## clean TiN(100) surface, reaction [C6H6N]* + Ru(dmbd)(CO)3 → [C6H6N]Ru(dmbd)(CO)2* + CO (Ru(dmbd)(CO)3 = tricarbonyl(2,3-dimethylbutadiene)ruthenium) at a full inhibitor layer of aniline (bound by aniline → C6H6N* + ½ H2; 4.5 per nm²), 1.78 nm² periodic slab model
r²SCAN+rVV10 results
remark: not checked against measurements; from a constrained structure, not a true saddle
transition-state energy (relative to the separated reactants): 4.34 eV

## bare Ru(0001), reaction Ru(tmm)(CO)3 → Ru(tmm)(CO)2* + CO* (Ru(tmm)(CO)3 = tricarbonyl(trimethylenemethane)ruthenium) at a full inhibitor layer of 2,2,6,6-tetramethyl-3,5-heptanedione (enol) (bound by Hthd → C11H19O2* + ½ H2; 1.9 per nm²), less one molecule per cell,, 1.57 nm² cell
r²SCAN+rVV10 results
remark: not checked against measurements; the inhibitors move aside, over an unknown barrier
transition-state energy (relative to the separated reactants): -4.00 eV
shift of the transition-state energy by the inhibitor (inhibited less uninhibited surface, each at its best site): -0.06 eV
reaction energy (from the separated reactants to the adsorbed products): -4.27 eV

## clean (110) facet of W, reaction [C3H7O]* + HfCl4 → Cl* + [C3H7O]HfCl3 at a full inhibitor layer of isopropanol (bound by iPrOH → C3H7O* + ½ H2; 4.0 per nm²), 1.48 nm² periodic slab model
rev-vdW-DF2//r²SCAN+rVV10 results
remark: not checked against measurements; a higher saddle may lie on the way; an unconfirmed saddle
transition-state energy (relative to the separated reactants): 0.98 eV
activation barrier (from the adsorbed state): 1.31 eV

## a-SiO₂ slab with 4.1 surface OH per nm², reaction O-[C3H9Si]* + Hf(OiPr)4 → O-Hf(OiPr)3* + [C3H9Si]OiPr (Hf(OiPr)4 = tetraisopropoxohafnium) at a full inhibitor layer of (dimethylamino)trimethylsilane (bound by SiMe3(NMe2) + H* → SiC3H9* + C2H7N; 2.8 per nm²), 1.45 nm² periodic slab model
ωB97M-V//r²SCAN+rVV10 results
remark: not checked against measurements; an unconfirmed saddle; one patch of a glass that a learned potential made; the slab has a lower form
transition-state energy (relative to the separated reactants): 0.91 eV
activation barrier (from the adsorbed state): 1.85 eV

## amorphous HfO2 with 6.7 OH per nm², reaction Hf(NMe2)4 → HfC8H24N4(H)* (in which the surface's O-H bond parts, with what it took from the surface in brackets; Hf(NMe2)4 = tetrakis(dimethylamido)hafnium) at a full inhibitor layer of 1,2,4-triazole (bound by triazole + OH* → C2H2N3* + H2O; 4.2 per nm²), 1.19 nm² cell
optB88-vdW//r²SCAN+rVV10 results
remark: not checked against measurements; one patch of a glass that a learned potential made
transition-state energy (relative to the separated reactants): -0.99 eV
activation barrier (from the adsorbed state): 0.51 eV
shift of the transition-state energy by the inhibitor (inhibited less uninhibited surface, each at its best site): 1.29 eV
reaction energy (from the separated reactants to the adsorbed products): -2.30 eV

## amorphous Al2O3 with 7.2 F per nm², reaction aniline → NHPh* + H* (by N-H scission), 1.11 nm² cell
r²SCAN+rVV10 results
remark: this method missed its lab check on barriers; one patch of a glass that a learned potential made; the slab has a lower form
transition-state energy (relative to the separated reactants): -0.13 eV

## clean (110) facet of Mo, reaction [C8H17S]* + Mo(CO)6 → [C8H17S]Mo(CO)5* + CO at a full inhibitor layer of 1-octanethiol (bound by OctSH → C8H17S* + ½ H2; 5.9 per nm²), less one molecule per cell,, 1.54 nm² periodic slab model
rev-vdW-DF2//r²SCAN+rVV10 results
remark: not checked against measurements; a structure isn't fully relaxed; from a constrained structure, not a true saddle; the reference layer relaxed to a lower form
transition-state energy (relative to the separated reactants): 2.94 eV
activation barrier (from the adsorbed state): 3.19 eV

## fluorine-doped silicate glass (SiOF) with 7 at% F (Si₃₆F₈O₆₈ supercell), reaction Si-F + HBr → Si-Br + HF of one molecule with one Si-F bond, single representative bond, r = 1.58 Å, attacked Si: r(Si-F) = 1.58 Å, r(Si-O) = 1.60/1.60/1.63 Å, leaving F: bound to 1 Si
PBE0-D3(BJ) on r²SCAN+rVV10 geometries results
remark: barely checked against measurements; the glass is a bond-switching model; probably about 0.2 eV too low, to judge by coupled cluster on molecules
transition-state energy (relative to the free gas and the empty glass): 1.67 eV
activation barrier (from the molecule's lowest state beside the bond): 1.78 eV

## amorphous Si3N4 with 4.3 NH2 and 4.3 NH per nm², reaction N-[C2H6ClSi]* + Ru(EtCp)2 → N-Ru(EtCp)* + [C2H6ClSi]EtCp (Ru(EtCp)2 = bis(ethylcyclopentadienyl)ruthenium) at a full inhibitor layer of dichlorodimethylsilane (bound by SiMe2Cl2 + H* → SiC2H6Cl* + HCl; 2.6 per nm²), less one molecule per cell,, 1.16 nm² cell
r²SCAN+rVV10 results
remark: not checked against measurements; from a constrained structure, not a true saddle; its edge-sharing tetrahedra may be unusually reactive; one patch of a glass that a learned potential made; the slab has a lower form
transition-state energy (relative to the separated reactants): 5.11 eV
activation barrier (from the adsorbed state): 6.04 eV

## clean (001) surface of C54-type TiSi₂, reaction Ru(tmm)(CO)3 → Ru(tmm)(CO)2* + CO* (Ru(tmm)(CO)3 = tricarbonyl(trimethylenemethane)ruthenium) at a full inhibitor layer of acetylacetone (enol) (bound by Hacac → C5H7O2* + H*; 2.6 per nm²), less one molecule per cell,, 1.57 nm² periodic slab model
r²SCAN+rVV10 results
remark: not checked against measurements; from a constrained structure, not a true saddle; the inhibitors move aside, over an unknown barrier; the slab has a lower form
transition-state energy (relative to the separated reactants): -1.47 eV
activation barrier (from the adsorbed state): 0.08 eV
shift of the transition-state energy by the inhibitor (inhibited less uninhibited surface, each at its best site): 0.91 eV

## bare Cu(111), reaction [C4H10N]* + Ru(EtCp)2 → EtCp* + [C4H10N]Ru(EtCp) (Ru(EtCp)2 = bis(ethylcyclopentadienyl)ruthenium) at a full inhibitor layer of butylamine (bound by BuNH2 → C4H10N* + ½ H2; 6.1 per nm²), less one molecule per cell,, 1.48 nm² cell
r²SCAN+rVV10 results
remark: not checked against measurements; a higher saddle may lie on the way; an inhibitor lifts off the surface, over an unknown barrier; from a constrained structure, not a true saddle; includes a rearrangement of the surface; the reference layer relaxed to a lower form; the top may be a constrained point on the way into the layer
transition-state energy (relative to the separated reactants): 2.03 eV
activation barrier (from the adsorbed state): 2.77 eV

## organosilicate glass (SiCOH) with CH2 as a quarter of its bridges (modelled as Si32C16O48H32), reaction Si-C + NH3 → Si-NH2 + H-C of one molecule with one Si-C bond, at one 1.84 Å bond picked for a low product, with the attacked Si bonded to 3 O and 1 C, and the leaving C to 2 H and 2 Si at angles of 106°, 111° and 117° to the bond
rev-vdW-DF2 on r²SCAN+rVV10 geometries results
remark: barely checked against measurements; the glass is a bond-switching model; probably about 0.2 eV too low, to judge by coupled cluster on molecules
transition-state energy (relative to the free gas and the empty glass): 1.93 eV
activation barrier (from the molecule's lowest state beside the bond): 2.37 eV

## a-SiOCN (11 at.% H, Si₄₀O₄₀N₁₈C₁₀H₁₄ supercell), reaction Si-C + HF → Si-F + H-C of one molecule with one Si-C bond, at one 1.84 Å bond picked for a low transition state, with the attacked Si bonded to 2 O, 1 N and 1 C, and the leaving C to 4 Si at angles of 96°, 103° and 119° to the bond
r²SCAN on r²SCAN+rVV10 geometries results
remark: barely checked against measurements; the glass is a bond-switching model; other bonds change too; probably about 0.2 eV too low, to judge by coupled cluster on molecules; the highest of 2 saddles; the H passes by way of another atom; a higher saddle may lie on the way
transition-state energy (relative to the free gas and the empty glass): 1.01 eV
activation barrier (from the molecule's lowest state beside the bond): 1.41 eV

## hydrogenated amorphous silicon carbide (SiC:H) with 42% H (modelled as Si40C44H60), reaction Si-H + NH3 → Si-NH2 + H2 of one molecule with one Si-H bond, at one 1.48 Å bond picked as typical, with the attacked Si bonded to 1 H, 1 C and 2 Si, and the leaving H to 1 Si
rev-vdW-DF2 on r²SCAN+rVV10 geometries results
remark: barely checked against measurements; the glass is a bond-switching model; probably about 0.2 eV too low, to judge by coupled cluster on molecules; a higher saddle may lie on the way
transition-state energy (relative to the free gas and the empty glass): 2.25 eV
activation barrier (from the molecule's lowest state beside the bond): 2.38 eV

## amorphous TiO2 with 4.1 OH per nm², reaction O-H* + Ru(tmm)(CO)3 → O-Ru(CO)3(tmm·H)* (Ru(tmm)(CO)3 = tricarbonyl(trimethylenemethane)ruthenium) at a full inhibitor layer of butylphosphonic acid (bound by BuPO3H2 + OH* → PC4H10O3* + H2O; 3.4 per nm²), less one molecule per cell,, 1.46 nm² cell
optB88-vdW//r²SCAN+rVV10 results
remark: not checked against measurements; a higher saddle may lie on the way; a lower path may exist; from a constrained structure, not a true saddle; one patch of a glass that a learned potential made; the reference layer relaxed to a lower form
transition-state energy (relative to the separated reactants): 2.07 eV
activation barrier (from the adsorbed state): 2.78 eV
shift of the transition-state energy by the inhibitor (inhibited less uninhibited surface, each at its best site): 1.97 eV